At the r²SCAN+rVV10 level, one H2 molecule on free-standing graphene with a 21.8° tilt boundary of pentagons and heptagons (at the transition state for permeation) shows a pore expansion (mean in-plane displacement of the nearest atoms away from the guest) of 0.07 Å, a maximal single-atom displacement in the host sheet of 0.53 Å, an energy cost of deforming the sheet of 0.81 eV and a total spin magnetic moment of 0.00 Bohr magnetons.